According to hybrid DFT (HSE06), Ti_Bi in rhombohedral bismuth telluride (space group R3̄m) has a nearest-neighbor Ti-Te distance (charge state +1) of 2.77 Å, a displacement of Ti from the lattice site in charge state +1 of 0.26 Å, a nearest-neighbor Ti-Te distance (charge state 0) of 2.86 Å and a displacement of Ti from the lattice site in charge state 0 of 0.25 Å.